Crystal, Symmetry, Case, Theory, Remark, Result
La2Cu3CdSn4, P-4m2, -, r²SCAN, doubtful, DOS near EF (about ±0.4 eV) 0.284 states/eV per atom
Nb2Ir9Rh, P4/mmm, "Au substituting for Rh, 1 in 4", HSE06, -, DOS near EF (about ±0.4 eV) 0.522 states/eV per atom
CuGe, P6_3/mmc, "neutral Ge-site vacancy (VGe), cell size N_atoms = 32", r²SCAN+SOC, -, DOS near EF (about ±0.4 eV) 0.317 states/eV per atom
ScRuGa5, P4/mmm, "neutral Ga-on-Sc antisite, 28-atom cell", HSE06, -, DOS near EF (about ±0.4 eV) 0.362 states/eV per atom
Ca9In3O2, P-3m1, "In-site Ge (GeIn) (site 2 of 2), substitution level 1/6", r²SCAN, -, DOS near EF (about ±0.4 eV) 0.595 states/eV per atom
Sr2AgZn4Ga3, C222, "Ga-site Pb (PbGa) (5-fold site), substitution level 1/9", HSE06, -, DOS near EF (about ±0.4 eV) 0.360 states/eV per atom
ordered Ni5Si0.5Ge0.5, P-1, -, r²SCAN, -, DOS near EF (about ±0.4 eV) 0.950 states/eV per atom; spin polarization ratio near the Fermi energy -46.68 %; largest local spin magnetic moment μ_spin 0.432 μB
Sc6PTe3Se2, C2/m, "neutral Te-site vacancy (VTe) (site 1 of 2), cell size N_atoms = 36", r²SCAN, -, DOS near EF (about ±0.4 eV) 0.497 states/eV per atom
WCrMn4, F-43m, "neutral W antisite on the Mn site (WMn), cell size N_atoms = 24", r²SCAN, doubtful, DOS near EF (about ±0.4 eV) 1.003 states/eV per atom; spin polarization ratio near the Fermi energy 16.20 %; total magnetic moment per cell 20.35 μB; largest local spin magnetic moment μ_spin 2.344 μB
AgCu2, Fd-3m, "neutral Ag antisite on the Cu site (AgCu), cell size N_atoms = 48", HSE06, -, DOS near EF (about ±0.4 eV) 0.230 states/eV per atom
Nb4N5, I4/m, "Nb-site Hf (HfNb), substitution level 1/16", HSE06, -, DOS near EF (about ±0.4 eV) 0.154 states/eV per atom
Sc4Pt2PdAg, R-3m, "neutral Sc antisite on the Pt site (ScPt), cell size N_atoms = 32", r²SCAN+rVV10, -, DOS near EF (about ±0.4 eV) 0.732 states/eV per atom